NbPSe (space group P4/nmm) by PET-OMat-S (machine-learned potential) -> elastic tensor component C44 21.80 GPa, Poisson's ratio (Voigt–Reuss–Hill average) 0.241